Relaxed structures from a DFT study of interstitial Pt in Ga3AlAs4 (P-43m)

They can include metastable forms and reference structures, such as a clean host or a free molecule. Learned potentials proposed many of the starting structures, and made any amorphous part.

A periodic cell (Al12As48Ga36Pt, charge +2), relaxed in r2SCAN:
97
Lattice="5.6712 11.3425 5.6712 5.6712 5.6712 -11.3425 -5.6712 11.3425 -5.6712" pbc="T T T"
As 1.408 18.446 -15.582
As 1.407 15.596 -12.762
As 4.244 24.114 -12.758
As 4.195 18.41 -12.72
Ga 2.832 14.166 -11.37
Al -0.002 17.023 -11.363
Al 5.654 5.692 -11.327
Ga 2.828 8.511 -11.338
Al 5.654 11.343 -11.343
Ga 2.812 19.887 -11.322
Al 5.647 22.713 -11.311
As 4.264 15.582 -9.966
As 4.243 9.934 -9.928
As 1.417 12.747 -9.948
As 7.047 12.781 -9.929
As -1.418 15.606 -9.949
As 1.407 18.431 -9.935
As 4.245 21.275 -9.913
As 7.078 24.113 -9.913
Ga -0.001 14.178 -8.566
Ga 2.861 17.008 -8.583
Ga 2.832 5.676 -8.505
Ga 5.651 8.527 -8.507
Ga 2.826 11.344 -8.51
Ga 5.645 14.189 -8.496
Ga 8.502 17.025 -8.503
Ga 5.695 19.863 -8.529
Ga 2.833 22.71 -8.515
Ga 8.496 22.682 -8.512
Ga 5.658 25.528 -8.504
Ga 8.387 11.399 -8.433
As 1.453 15.585 -7.17
As 4.25 7.091 -7.097
As 1.407 9.915 -7.102
As -1.385 12.737 -7.133
As 4.229 12.768 -7.082
As 7.088 15.598 -7.099
As 4.292 18.389 -7.144
As 9.915 18.437 -7.082
As 1.405 21.275 -7.11
As 7.086 21.266 -7.09
As 4.246 24.106 -7.085
As 7.023 9.93 -7.038
Al 0.163 17.14 -5.858
Ga -2.88 14.102 -5.795
Ga 2.938 19.894 -5.824
Al 0.021 5.664 -5.653
Ga -2.857 8.521 -5.653
Ga 2.831 8.504 -5.685
Al -0.005 11.315 -5.684
Ga 2.818 14.196 -5.67
Ga 8.51 14.197 -5.667
Al 5.696 17.011 -5.677
Al 5.666 22.682 -5.69
Al 5.635 11.371 -5.643
As 1.426 7.095 -4.252
As -1.415 9.924 -4.251
As 4.244 9.915 -4.261
As 1.437 12.71 -4.275
As 7.089 12.773 -4.262
As 4.282 15.582 -4.271
As 7.086 18.429 -4.254
As 4.245 21.255 -4.259
As 9.921 15.609 -4.246
As 1.515 18.59 -4.179
As -1.699 15.46 -4.11
Pt 0.403 16.42 -3.598
Ga 2.842 5.663 -2.855
Ga 5.667 8.511 -2.856
Ga -2.851 11.328 -2.852
Ga 2.948 17.027 -2.853
Ga 2.818 22.682 -2.857
Ga 0.001 8.499 -2.836
Ga 2.843 11.309 -2.835
Ga 0.049 14.016 -2.775
Ga 5.695 14.181 -2.832
Ga 5.663 19.833 -2.846
Ga -0.023 19.927 -2.796
As 1.4 4.27 -1.435
As -1.42 7.079 -1.433
As 4.229 7.106 -1.415
As 1.419 9.915 -1.419
As 4.279 12.736 -1.446
As 7.089 15.603 -1.414
As 4.26 18.439 -1.363
As 1.417 21.308 -1.385
As 1.417 15.571 -1.313
Ga 2.829 8.52 0.03
Al 0.018 11.333 -0.011
Al 5.682 11.344 0.004
Ga 2.936 14.124 0.03
Ga 8.5 14.18 -0.006
As 4.247 9.951 1.416
As 1.419 12.765 1.397
As 7.083 12.768 1.413
As 4.269 15.605 1.431
Ga 5.663 14.169 2.841

A periodic cell (Al12As48Ga36Pt), relaxed in r2SCAN:
97
Lattice="5.6712 11.3425 5.6712 5.6712 5.6712 -11.3425 -5.6712 11.3425 -5.6712" pbc="T T T"
As 1.21 18.501 -15.54
Ga 2.785 16.996 -14.067
As 1.378 15.549 -12.75
As 4.256 12.744 -12.748
As 4.245 18.431 -12.72
As 4.258 24.116 -12.744
Al -0.003 17.021 -11.352
Ga 2.841 8.505 -11.338
Al -0.002 11.349 -11.339
Al 5.669 11.332 -11.334
Ga 2.841 14.164 -11.344
Al 5.667 17.021 -11.319
Ga 2.84 19.853 -11.31
As 4.24 9.945 -9.919
As 1.408 12.776 -9.926
As 7.081 12.76 -9.927
As -1.417 15.611 -9.939
As 4.249 15.589 -9.926
As 1.412 18.423 -9.924
As 7.085 18.437 -9.922
As 4.256 21.274 -9.908
Ga 2.837 5.677 -8.507
Ga 2.815 11.352 -8.515
Ga 5.664 14.172 -8.505
Ga 0.062 14.27 -8.523
Ga 2.849 17.021 -8.508
Ga 5.681 19.858 -8.496
Ga 2.829 22.684 -8.498
Ga 5.649 25.495 -8.537
Ga 5.621 8.613 -8.399
As -1.359 12.755 -7.246
As 4.24 7.094 -7.069
As 1.427 9.89 -7.125
As 4.248 12.751 -7.093
As 1.444 15.631 -7.055
As 7.083 15.593 -7.094
As 4.263 18.431 -7.093
As 9.91 18.423 -7.098
As 1.407 21.263 -7.091
As 7.094 21.276 -7.073
As 4.248 24.099 -7.084
As 7.115 9.971 -7.043
Al -0.004 5.675 -5.669
Ga 2.816 8.5 -5.663
Al 0.057 11.3 -5.709
Ga 2.854 14.171 -5.663
Ga 8.488 14.172 -5.664
Ga -2.889 14.289 -5.685
Al -0.002 17.042 -5.661
Al 5.675 17.011 -5.679
Al 11.314 17.017 -5.669
Ga 2.832 19.838 -5.685
Al 5.66 11.359 -5.65
Pt -2.202 12.021 -4.986
As -1.35 9.764 -4.264
As 4.246 9.92 -4.258
As 1.434 12.742 -4.273
As -1.423 15.637 -4.253
As 4.265 15.597 -4.26
As 9.906 15.59 -4.261
As 7.09 18.424 -4.263
As 4.253 21.251 -4.285
As 1.407 7.09 -4.239
As 7.078 12.763 -4.237
As 1.418 18.441 -4.246
Ga -0.037 14.136 -2.876
Ga 5.654 19.829 -2.854
Ga 2.834 22.673 -2.883
Ga 2.839 5.674 -2.849
Ga 5.665 8.505 -2.842
Ga 2.851 11.354 -2.84
Ga 5.671 14.188 -2.824
Ga 2.821 16.986 -2.848
Ga 0.017 19.865 -2.812
Ga 0.065 8.491 -2.74
As 1.378 4.263 -1.466
As 4.248 7.091 -1.422
As 1.45 9.957 -1.378
As 4.252 12.766 -1.413
As 1.383 15.572 -1.444
As 7.091 15.609 -1.41
As 4.245 18.395 -1.441
As 1.435 21.288 -1.397
Ga 2.852 8.507 0.021
Al 5.66 11.339 -0.011
Ga 2.815 14.182 -0.014
Ga 8.504 14.18 -0.003
Al -0.01 16.994 -0.01
Ga 2.835 19.801 -0.014
As 4.266 9.928 1.428
As 7.076 12.752 1.393
As 4.242 15.598 1.4
As 1.406 18.402 1.406
Ga 2.844 5.704 2.844
Ga 2.827 11.341 2.828
Ga 5.645 14.153 2.806
Ga 2.834 17.007 2.833

A periodic cell (Al12As48Ga36Pt, charge +1, atomic moments summing to 0.6 μB), relaxed in r2SCAN:
97
Lattice="5.6712 11.3425 5.6712 5.6712 5.6712 -11.3425 -5.6712 11.3425 -5.6712" pbc="T T T"
As 1.223 18.435 -15.498
Ga 2.768 17.042 -14.024
As 1.377 15.544 -12.736
As 4.261 18.451 -12.716
As 4.26 24.124 -12.749
Al 5.654 22.669 -11.355
Ga 2.839 8.514 -11.336
Al -0.001 11.355 -11.34
Al 5.672 11.36 -11.331
Ga 2.856 14.174 -11.332
Al 0.002 17.04 -11.349
Al 5.676 17.029 -11.315
Ga 2.845 19.867 -11.309
As 4.231 9.967 -9.925
As 1.412 12.774 -9.917
As -1.426 15.632 -9.939
As 4.257 15.602 -9.921
As 1.417 18.438 -9.924
As 7.088 18.447 -9.913
As 4.256 21.282 -9.905
As 7.065 24.07 -9.928
Ga 2.838 5.684 -8.509
Ga 2.814 11.364 -8.487
Ga 5.672 14.186 -8.503
Ga 0.089 14.32 -8.547
Ga 2.855 17.039 -8.512
Ga 8.499 17.015 -8.51
Ga 5.683 19.869 -8.494
Ga 2.828 22.691 -8.498
Ga 5.645 25.5 -8.533
Ga 5.627 8.65 -8.418
As -1.343 12.756 -7.269
As 4.256 7.107 -7.09
As 1.413 9.889 -7.098
As 4.258 12.765 -7.087
As 1.456 15.647 -7.051
As 7.083 15.602 -7.087
As 4.269 18.439 -7.093
As 9.911 18.432 -7.092
As 1.414 21.27 -7.087
As 7.1 21.287 -7.073
As 4.247 24.104 -7.08
As 7.121 9.978 -7.047
Ga 2.835 2.843 -5.673
Al -0.003 5.675 -5.663
Ga 2.838 8.511 -5.657
Al 0.087 11.387 -5.724
Ga 2.87 14.188 -5.662
Ga 8.485 14.173 -5.668
Ga -2.803 14.301 -5.705
Al 5.678 17.023 -5.673
Al 11.3 17 -5.677
Al 0.011 17.058 -5.662
Ga 2.836 19.842 -5.687
Al 5.668 11.367 -5.65
Pt -2.24 11.96 -5.046
As 4.26 9.928 -4.254
As 1.453 12.769 -4.256
As 4.27 15.612 -4.253
As 9.9 15.587 -4.257
As 7.094 18.436 -4.258
As 4.257 21.255 -4.284
As 1.421 7.09 -4.248
As -1.434 9.773 -4.231
As 7.08 12.77 -4.235
As -1.399 15.645 -4.244
As 1.426 18.451 -4.243
Ga -0.012 14.159 -2.859
Ga 5.651 19.835 -2.851
Ga 2.825 22.667 -2.897
Ga -2.831 5.669 -2.839
Ga 2.839 5.683 -2.823
Ga 0.093 8.507 -2.759
Ga 5.672 8.513 -2.834
Ga 2.867 11.359 -2.835
Ga 5.679 14.202 -2.825
Ga 2.822 16.996 -2.844
Ga 0.011 19.868 -2.823
As 1.384 4.253 -1.433
As -1.41 7.095 -1.423
As 4.252 7.102 -1.413
As 1.454 9.97 -1.383
As 4.262 12.78 -1.414
As 1.399 15.585 -1.428
As 7.097 15.619 -1.405
As 4.252 18.402 -1.435
As 1.43 21.285 -1.406
Ga 2.853 8.52 0.021
Al 5.662 11.345 -0.013
Ga 2.826 14.184 -0.004
Ga 2.807 19.782 -0.027
As 1.419 7.102 1.418
As 4.266 9.939 1.427
As 7.077 12.761 1.393
As 4.251 15.598 1.411
Ga 2.845 5.713 2.845
Ga 5.654 14.155 2.817

A periodic cell (Al6As24Ga18Pt, charge +2), relaxed in r2SCAN with forces of up to 0.14 eV/Å left:
49
Lattice="-5.6712 -5.6712 5.6712 -5.6712 5.6712 5.6712 -5.6712 0 -11.3425" pbc="T T T"
As -7.11 1.377 -7.108
Ga -8.475 -2.622 -5.701
Al -5.69 0.044 -5.651
Ga -8.551 2.777 -5.73
As -10.11 -4.178 -4.326
As -12.753 -1.441 -4.258
As -9.908 1.371 -4.276
As -7.04 -1.377 -4.208
As -12.766 4.201 -4.239
Ga -2.846 -0.029 -2.857
Ga -11.213 2.864 -2.888
Ga -8.476 0.032 -2.831
Ga -11.389 -2.768 -2.728
As -12.85 1.509 -1.576
As -7.046 -4.224 -1.374
As -9.901 -1.373 -1.405
As -4.262 -1.411 -1.425
As -7.083 1.449 -1.414
As -9.946 4.276 -1.374
Ga -8.493 -2.807 0.015
Al -5.666 0.002 -0.009
Ga -8.475 2.858 0.007
Al -11.253 -0.032 0.113
Pt -13.642 0.621 0.586
As -9.895 -4.248 1.392
As -12.765 -1.588 1.433
As -7.065 -1.416 1.422
As -9.865 1.43 1.44
As -4.251 1.404 1.403
As -7.071 4.249 1.426
Ga -5.698 -2.885 2.816
Ga -8.442 0.013 2.841
Ga -2.839 -0.021 2.792
Ga -11.313 2.815 2.834
Ga -5.661 2.814 2.824
Ga -11.165 -2.881 2.957
Ga -14.041 -0.101 2.992
As -7.129 -4.271 4.229
As -4.324 -1.394 4.209
As -4.266 4.248 4.236
As -9.863 -1.353 4.294
As -7.071 1.432 4.267
Ga -8.524 2.831 5.642
Al -5.747 5.625 5.613
Ga -8.503 -2.854 5.671
Al -11.348 -0.003 5.693
Al -5.706 -0.002 5.683
As -9.935 1.424 7.06
Ga -8.565 -0.033 8.435

A periodic cell (Al12As48Ga36Pt), relaxed in r2SCAN:
97
Lattice="5.6712 11.3425 5.6712 5.6712 5.6712 -11.3425 -5.6712 11.3425 -5.6712" pbc="T T T"
Ga 2.843 11.359 -14.163
Ga 2.807 17.003 -14.197
As 1.399 15.581 -12.784
As 4.261 12.782 -12.743
As 4.286 24.137 -12.718
Ga 2.915 19.813 -11.354
Al 5.669 11.342 -11.338
Ga 2.824 14.19 -11.336
Al 0.008 16.986 -11.339
Al 5.647 17.02 -11.328
As 4.225 9.932 -9.952
As 1.397 12.764 -9.943
As -1.438 15.586 -9.941
As 4.263 15.592 -9.914
As 1.504 18.232 -9.886
As 7.077 18.437 -9.93
As 4.273 21.273 -9.929
Ga 5.655 8.509 -8.553
Ga 2.86 5.696 -8.477
Ga 2.816 11.344 -8.522
Ga -2.824 11.361 -8.494
Ga -0.001 14.186 -8.516
Ga 5.682 14.167 -8.516
Ga 8.496 17.012 -8.51
Ga 5.686 19.863 -8.504
Ga 2.789 22.66 -8.54
Ga 5.658 25.498 -8.515
Ga 2.94 16.97 -8.388
Ga -0.022 19.809 -8.383
As 7.089 9.975 -7.231
As 4.275 7.12 -7.058
As 1.382 9.934 -7.119
As -1.404 12.782 -7.073
As 4.229 12.783 -7.122
As 1.42 15.585 -7.072
As 7.082 15.6 -7.091
As 9.914 18.427 -7.092
As 7.089 21.283 -7.089
As 4.224 24.082 -7.113
As 4.294 18.465 -7.041
As 1.409 21.274 -7.047
Ga 2.775 8.517 -5.685
Al 0.001 11.34 -5.666
Al 5.638 11.401 -5.706
Ga -2.846 14.188 -5.672
Ga 2.834 14.164 -5.658
Ga 8.504 14.205 -5.65
Al 0.006 17.014 -5.682
Ga 8.492 19.845 -5.679
Al 5.653 22.687 -5.685
Al 5.69 17.01 -5.65
Ga 2.836 19.865 -5.644
Pt 6.252 9.103 -4.978
As 1.379 7.087 -4.267
As -1.427 9.93 -4.263
As 4.058 10.032 -4.278
As -4.269 12.755 -4.284
As 7.068 12.789 -4.271
As -1.415 15.613 -4.264
As 4.25 15.603 -4.254
As 1.408 18.435 -4.261
As 1.421 12.754 -4.243
As 9.927 15.616 -4.243
As 7.095 18.429 -4.243
As 4.252 21.284 -4.246
Ga 2.809 5.662 -2.87
Ga -0.007 14.18 -2.852
Ga -0.01 2.836 -2.826
Ga -0.006 8.519 -2.838
Ga 5.685 14.203 -2.835
Ga 2.825 17.01 -2.838
Ga -2.747 17.084 -2.84
Ga 5.657 19.845 -2.847
Ga 0.01 19.858 -2.833
Ga 2.815 11.42 -2.717
As -1.418 12.744 -1.456
As 1.406 4.264 -1.423
As 4.208 7.063 -1.412
As 1.395 9.94 -1.397
As 4.292 12.797 -1.373
As 1.411 15.59 -1.423
As 7.091 15.617 -1.413
As 4.245 18.427 -1.427
As 1.424 21.278 -1.427
Ga 2.822 8.511 0.003
Al 5.678 11.343 0.037
Ga 2.833 14.19 0.018
Ga 8.495 14.163 -0.011
Al 0.023 17.008 0.009
Al 5.651 17.006 -0.002
Ga 2.837 19.848 -0.007
As 1.426 7.081 1.422
As 4.246 9.925 1.42
As 7.085 12.771 1.433
As 4.243 15.609 1.431
As 1.425 18.434 1.413
Al 5.666 11.333 5.658

A periodic cell (Al12As48Ga36Pt), relaxed in r2SCAN:
97
Lattice="5.6712 11.3425 5.6712 5.6712 5.6712 -11.3425 -5.6712 11.3425 -5.6712" pbc="T T T"
Ga -0.016 14.188 -14.172
As 4.232 12.748 -12.753
As 1.42 15.592 -12.759
As 4.257 18.431 -12.75
As 4.249 24.096 -12.762
Ga 2.84 8.517 -11.355
Al 0.008 11.331 -11.318
Al 5.666 11.331 -11.342
Ga -2.793 14.172 -11.332
Ga 2.836 14.174 -11.326
Al -0.001 17.002 -11.347
Al 5.67 17.001 -11.339
Ga 2.839 19.847 -11.333
Al 5.647 22.675 -11.348
As 4.255 9.921 -9.92
As 1.421 12.758 -9.912
As -1.396 15.595 -9.908
As 4.251 15.6 -9.916
As 1.402 18.436 -9.934
As 7.078 18.389 -9.876
As 4.258 21.263 -9.913
Ga -0.019 8.53 -8.504
Ga 5.685 8.502 -8.502
Ga 2.846 11.339 -8.498
Ga 0.005 14.174 -8.494
Ga 5.679 14.177 -8.503
Ga 2.83 17.02 -8.506
Ga 5.668 19.844 -8.49
Ga 2.857 22.661 -8.466
Ga 8.406 22.758 -8.506
As 4.258 7.078 -7.107
As 1.42 9.926 -7.089
As 7.097 9.928 -7.09
As -1.427 12.754 -7.097
As 4.266 12.761 -7.083
As 1.413 15.606 -7.095
As 7.097 15.592 -7.082
As 4.249 18.429 -7.088
As 9.941 18.417 -7.055
As 1.432 21.244 -7.072
As 7.074 21.279 -7.085
As 4.285 24.086 -7.073
Ga -2.832 8.532 -5.688
Ga 2.845 8.488 -5.684
Al -5.648 11.331 -5.662
Al -0.017 11.332 -5.685
Al 5.674 11.33 -5.671
Ga -2.823 14.173 -5.663
Ga 2.832 14.184 -5.694
Ga 8.522 14.175 -5.672
Al 0.018 17.013 -5.653
Al 5.665 17.006 -5.694
Ga 2.84 19.824 -5.651
Al 0.044 5.739 -5.624
As 4.25 9.914 -4.273
As 7.134 12.72 -4.263
As 1.373 12.79 -4.295
As -1.425 15.609 -4.258
As 4.258 15.587 -4.291
As 9.928 15.607 -4.268
As 7.046 18.472 -4.296
As 4.236 21.282 -4.254
As 1.452 7.107 -4.219
As -1.413 9.922 -4.247
As -4.242 12.759 -4.249
As 1.445 18.4 -4.222
Ga 2.737 11.303 -2.936
Ga 5.692 14.114 -2.946
Ga 8.507 17.085 -2.933
Ga 2.81 22.708 -2.861
Ga 0.008 2.833 -2.791
Ga 2.855 5.657 -2.815
Ga -0.011 8.483 -2.818
Ga 5.669 8.508 -2.827
Ga -2.828 11.336 -2.828
Ga -0.026 14.187 -2.837
Ga 2.887 16.969 -2.782
Ga 0.016 19.821 -2.823
As 4.198 12.559 -1.468
As 1.435 4.252 -1.394
As 4.269 7.085 -1.402
As 1.4 9.915 -1.421
As 1.383 15.585 -1.408
As 7.248 15.664 -1.412
As 4.275 18.46 -1.395
As 1.418 21.282 -1.434
Pt 4.968 14.862 -0.71
Ga 2.846 8.509 0.001
Al 5.671 11.303 0.003
Ga 2.729 14.107 0.021
As 1.406 7.096 1.4
As 4.272 9.901 1.437
As 7.06 12.787 1.389
As 1.373 18.473 1.373
As 4.254 15.658 1.574
Ga 2.828 5.677 2.828
Ga 2.876 11.319 2.863

A periodic cell (Al6As24Ga18Pt), relaxed in r2SCAN with forces of up to 0.21 eV/Å left:
49
Lattice="-5.6712 -5.6712 5.6712 -5.6712 5.6712 5.6712 -5.6712 0 -11.3425" pbc="T T T"
Ga -8.483 -0.006 -8.522
As -9.891 -1.398 -7.08
As -7.077 1.419 -7.117
Ga -8.497 -2.82 -5.689
Al -11.317 0.007 -5.671
Al -5.672 0 -5.707
Ga -8.502 2.814 -5.699
As -9.96 -4.222 -4.303
As -7.086 -1.405 -4.29
As -9.899 1.409 -4.25
As -4.295 1.415 -4.245
As -12.72 4.251 -4.241
Ga -11.372 -2.816 -2.866
Ga -2.783 0.05 -2.914
Ga -8.481 -0.02 -2.819
Ga -11.328 2.81 -2.835
As -9.98 -1.4 -1.443
As -4.109 -1.377 -1.43
As -12.78 1.425 -1.435
As -7.076 1.431 -1.419
As -9.927 4.238 -1.426
Pt -6.38 -2.282 -0.6
Ga -8.652 -2.837 0.009
Al -11.378 0.013 -0.025
Al -5.615 0.054 -0.002
Ga -8.479 2.848 -0.012
As -12.77 -1.428 1.38
As -9.922 1.423 1.37
As -4.207 1.437 1.416
As -7.054 4.24 1.411
As -7.045 -1.308 1.585
Ga -14.283 -0.046 2.717
Ga -11.335 2.823 2.745
Ga -11.369 -2.814 2.839
Ga -5.654 2.819 2.839
Ga -5.64 -2.819 2.874
Ga -8.581 0.066 2.878
As -7.076 -4.255 4.242
As -12.8 1.209 4.159
As -9.918 -1.435 4.255
As -7.069 1.416 4.264
Al -5.676 5.662 5.647
Ga -8.478 -2.831 5.66
Al -11.333 -0.016 5.655
Ga -8.454 2.843 5.685
As -7.089 -1.391 7.065
As -9.936 1.439 7.068
Ga -8.528 0.008 8.484
As -9.918 -1.423 9.918

A periodic cell (Al12As48Ga36Pt), relaxed in r2SCAN:
97
Lattice="5.6712 11.3425 5.6712 5.6712 5.6712 -11.3425 -5.6712 11.3425 -5.6712" pbc="T T T"
As 1.397 18.448 -15.605
Ga 2.838 11.346 -14.171
Ga 0 14.181 -14.164
Ga 2.819 17.03 -14.179
Ga 2.845 22.674 -14.145
As 4.256 12.771 -12.755
As 1.406 15.614 -12.762
As 4.242 18.431 -12.755
Ga 2.83 14.196 -11.36
Al 5.667 11.349 -11.337
Ga -2.827 14.182 -11.332
Al 0.008 17.022 -11.326
Ga 2.837 19.834 -11.324
Al 5.667 22.682 -11.315
As 1.364 12.794 -9.972
As 7.048 18.474 -9.958
As 4.245 9.923 -9.948
As -1.429 15.614 -9.929
As 4.251 15.603 -9.949
As 1.432 18.417 -9.901
As 4.232 21.284 -9.918
As 7.085 24.11 -9.913
Ga 2.716 11.296 -8.618
Ga 5.685 14.148 -8.589
Ga 2.846 5.676 -8.488
Ga 5.662 8.519 -8.498
Ga -2.839 11.344 -8.497
Ga -0.035 14.188 -8.508
Ga 2.86 16.99 -8.465
Ga 0.006 19.838 -8.501
Ga 5.65 19.874 -8.498
Ga 2.804 22.711 -8.527
As 4.211 12.548 -7.184
As 4.261 7.097 -7.073
As 1.387 9.917 -7.094
As 7.1 9.909 -7.072
As -1.424 12.768 -7.078
As 1.36 15.606 -7.088
As 7.22 15.66 -7.085
As 4.266 18.453 -7.071
As 1.413 21.283 -7.1
As 7.09 21.273 -7.087
As 4.239 24.104 -7.096
Pt 4.944 14.753 -6.269
Ga -2.84 8.515 -5.653
Ga 2.834 8.515 -5.671
Al -0.011 11.338 -5.671
Al 5.664 11.315 -5.677
Ga 2.687 14.136 -5.65
Ga -2.843 14.188 -5.665
Ga 8.544 14.185 -5.658
Al -0.038 17.018 -5.674
Al 11.336 17.013 -5.671
Ga 8.516 19.839 -5.682
Ga 2.835 19.87 -5.684
Al 5.646 22.678 -5.69
Al 5.705 17.066 -5.638
As 1.398 7.104 -4.266
As 7.054 12.792 -4.277
As 1.367 18.475 -4.292
As -1.429 9.942 -4.243
As 4.259 9.916 -4.24
As 1.393 12.729 -4.207
As -1.422 15.599 -4.243
As 9.94 15.607 -4.233
As 7.114 18.456 -4.233
As 4.245 21.273 -4.249
As 4.279 15.708 -4.067
Ga 0.01 2.842 -2.832
Ga 2.824 5.685 -2.843
Ga -0.002 8.517 -2.831
Ga 2.862 11.33 -2.812
Ga -0.017 14.18 -2.815
Ga 5.679 14.186 -2.779
Ga 2.717 17.095 -2.815
Ga 5.649 19.832 -2.831
Ga -0.02 19.867 -2.826
As 1.416 4.272 -1.417
As 4.243 7.096 -1.425
As 1.418 9.929 -1.41
As 4.262 12.751 -1.386
As 1.391 15.607 -1.404
As 7.107 15.608 -1.389
As -1.397 18.424 -1.403
As 4.225 18.43 -1.408
As 1.413 21.273 -1.413
Ga 2.842 8.506 -0.002
Al -0.01 11.343 -0.015
Al 5.688 11.338 0.011
Ga 2.838 14.193 -0.007
Al 5.66 17.012 0.001
As 1.45 7.071 1.413
As 4.252 9.938 1.404
As 7.094 12.768 1.421
As 4.25 15.601 1.423
Ga 2.844 11.416 2.748
As 4.257 12.76 4.238

A periodic cell (Al12As48Ga36Pt, charge +1, atomic moments summing to 0.6 μB), relaxed in r2SCAN:
97
Lattice="5.6712 11.3425 5.6712 5.6712 5.6712 -11.3425 -5.6712 11.3425 -5.6712" pbc="T T T"
As 1.409 18.442 -15.59
Ga 0.009 14.189 -14.173
Ga 2.832 17.023 -14.177
As 1.423 15.607 -12.76
As 4.254 18.433 -12.756
As 4.254 24.128 -12.752
Al 0.019 11.356 -11.35
Ga 2.844 14.175 -11.362
Al -0.001 17.021 -11.361
Ga 2.83 19.861 -11.371
Al 5.671 5.683 -11.324
Ga 2.843 8.505 -11.343
Al 5.671 11.343 -11.339
Al 5.661 17.016 -11.339
As 1.407 18.45 -9.954
As 4.219 21.319 -9.962
As 4.248 9.934 -9.93
As 1.433 12.762 -9.945
As -1.435 15.627 -9.945
As 4.261 15.566 -9.932
As 7.085 18.424 -9.924
As 7.087 24.112 -9.924
Ga -0.041 14.159 -8.582
Ga 2.837 17.019 -8.592
Ga 5.721 19.974 -8.61
Ga 2.847 5.676 -8.495
Ga 0.023 8.481 -8.493
Ga 5.67 8.521 -8.507
Ga 2.841 11.346 -8.504
Ga -2.844 11.373 -8.496
Ga 5.683 14.171 -8.49
Ga 8.502 17.029 -8.49
Ga 0.012 19.841 -8.492
Ga 2.835 22.763 -8.541
As 4.422 18.397 -7.208
As 4.258 7.105 -7.09
As 1.421 9.932 -7.091
As 7.087 9.945 -7.097
As 4.269 12.749 -7.083
As -1.405 12.774 -7.081
As 1.416 15.511 -7.096
As 7.107 15.59 -7.086
As 7.106 21.289 -7.092
As 1.408 21.358 -7.138
As 4.266 24.114 -7.084
Pt 2.241 17.819 -6.065
Ga 2.985 20.085 -5.818
Ga 2.835 2.843 -5.68
Al 0.011 5.67 -5.656
Ga -2.828 8.509 -5.655
Ga 2.841 8.513 -5.667
Al 0.007 11.34 -5.67
Al 5.677 11.336 -5.662
Ga -2.847 14.173 -5.67
Ga 8.515 14.193 -5.662
Al -0.099 16.973 -5.712
Al 5.711 16.996 -5.656
Ga 2.853 14.135 -5.647
As 1.411 7.105 -4.262
As -1.42 9.945 -4.252
As 7.076 12.794 -4.278
As 7.103 18.43 -4.253
As 4.263 9.924 -4.245
As 1.416 12.747 -4.24
As -1.435 15.572 -4.228
As 4.246 15.605 -4.25
As 9.931 15.606 -4.245
As 4.29 21.299 -4.213
As 1.24 18.278 -3.955
Ga 0.006 2.841 -2.821
Ga -2.817 5.687 -2.843
Ga 2.812 5.685 -2.846
Ga -0.001 8.517 -2.841
Ga 2.845 11.338 -2.826
Ga 0.014 14.168 -2.821
Ga 5.673 14.19 -2.832
Ga -0.068 19.972 -2.793
Ga 2.862 16.948 -2.727
As 1.42 4.265 -1.413
As -1.402 7.093 -1.423
As 4.215 7.105 -1.426
As 1.405 9.942 -1.421
As 4.256 12.77 -1.419
As 1.414 15.545 -1.354
As 7.089 15.61 -1.417
As 4.268 18.435 -1.39
As 1.433 21.3 -1.392
Ga 2.807 8.515 -0.005
Al 5.675 11.381 0.005
Ga 2.856 14.156 0.034
Al 0.013 17.035 -0.01
As 1.414 7.094 1.414
As 4.227 9.966 1.386
As 7.093 12.78 1.418
As 4.265 15.598 1.425
Ga 2.839 5.692 2.839
As 4.264 12.764 4.26
